With HSE06, we obtain for interstitial O near the a-HfO2/a-In3GaZn2O8 interface (0.3 Å into the amorphous In3GaZn2O8 from interface 2, bonded to 1 Hf + 1 In + 1 O at charge 0, bonded to 2 Hf + 1 In at charge -2) (remark: one site in one model; its depth differs with its charge) a net spin polarization N↑ − N↓ in charge state -1 of 1 μ_B, a nearest-neighbor distance of the O atom, to Hf, charge state -1 of 2.197 Å, an atomic charge of O in the intrinsic atomic orbital basis, charge state -1 of -0.55 e and a largest Hirshfeld-projected spin on any one atom, an O atom, charge state -1 of 0.64 μ_B.